Formula; Space group; Case; Functional; Remark; Result
F-43m GaSb(110) on I-43d Bi4Si3O12(110); -; -; r2SCAN+rVV10 with HSE06 band edges; this method missed its lab check; conduction offset (film less substrate) -1.08 eV
Cr2Te3; P-31c; -; r2SCAN with spin–orbit coupling; -; "magnetic anisotropy constant 1.20 MJ/m³; magnetic anisotropy energy 0.48 meV per magnetic atom; magnetic anisotropy field 5.5 T; magnetic hardness parameter 2.24; bound on the energy product 60 kJ/m³"
KLiBiF6; P-31c; -; r2SCAN meta-GGA; -; volume 16.8 Å³/atom
LiMgIrCl6; P-31c; Mössbauer signal from 193Ir nuclei; r2SCAN meta-GGA; -; "quadrupole splitting (Ir) -0.08 mm/s; field gradient Vzz (Ir) -0.55 ×10²¹ V/m²; field gradient's asymmetry (Ir) 0.00"
Ba4Zr3O10; I4/mmm; Ba_Zr, 4e site, x = 0, y = 0, z = 0.14, in the growth limit that most favours the defect; r2SCAN with HSE06 band edges; further charges may be stable; formation energy with Fermi level in mid gap 2.74 eV
α-eucryptite (LiAlSiO4); -; -; r2SCAN meta-GGA; signs depend on the cell's orientation; "Pockels coefficient (r33) 0.03 pm/V; Pockels coefficient (r22) -0.03 pm/V; Pockels coefficient (r11) -0.01 pm/V; Pockels coefficient (r51) -0.01 pm/V; Pockels coefficient (r41) 0.00 pm/V; Pockels coefficient (r13) 0.00 pm/V"
BiB3O6 (BiBO); Pca21; electron transport; r2SCAN with spin–orbit coupling; -; "highest power factor over relaxation time (300 K) 5.9 ×10¹⁰ W/(m K² s); highest power factor over relaxation time (600 K) 11 ×10¹⁰ W/(m K² s); highest power factor over relaxation time (900 K) 15 ×10¹⁰ W/(m K² s)"
YPt4Ag; F-43m; -; r2SCAN meta-GGA; -; "field gradient Vzz (Pt) -19.2 ×10²¹ V/m²; field gradient's asymmetry (Pt) 0.00"